{"compound": "thortveitite-type Mn2P2O7", "space_group": "C2/m", "method": "r2SCAN0", "remark": "in its own antiferromagnetic order", "net magnetic moment μ [μB/atom]": 0.00}
{"compound": "Ru2MnGe", "space_group": "Fm-3m", "method": "HSE06", "remark": "in its own antiferromagnetic order", "net magnetic moment μ [μB/atom]": 0.00}
{"compound": "tetragonal CeC2", "method": "optB86b-vdW", "net magnetic moment μ [μB/atom]": 0.00}
{"compound": "K2FeGe3Se8", "space_group": "P21, monoclinic", "method": "vdW-DF3-opt2", "remark": "in its own antiferromagnetic order", "net magnetic moment μ [μB/atom]": 0.00}
{"compound": "hcp Sc", "method": "PBE", "net magnetic moment μ [μB/atom]": 0.00}
{"compound": "full-Heusler Pd2MnSn", "method": "PBE0", "net magnetic moment μ [μB/atom]": 1.16, "measured": "saturation moment per atom 1.06 μB (L21, spontaneous magnetisation at 4.2 or 5 K)"}
{"compound": "Sm2Mn3Sb4S12", "space_group": "C2/m, monoclinic", "method": "PBE0", "remark": "in its own antiferromagnetic order; 4f moments left out", "net magnetic moment μ [μB/atom]": 0.00}
{"compound": "Eu2ZnGe2OS6", "space_group": "P-421m, tetragonal", "method": "PBE+D3", "remark": "in its own antiferromagnetic order", "net magnetic moment μ [μB/atom]": 0.00}